Simulation summary

The (110) surface of Ta8Ni (I4/mmm) (20.2 Å film) was studied in optPBE-vdW, where its E_vac − EF equals 5.0 eV. Within vdW-DF3-opt1, a neutral Al antisite on the Pt site (4-fold site) in tetragonal Al4 Ca2 Cu1 Pt3 (P-4m2) (30-atom host supercell, chemical potentials taken from the elemental phases) (remark: doubtful: it includes the strain energy of another functional's geometry) is found to have an E_form of 1.8 eV.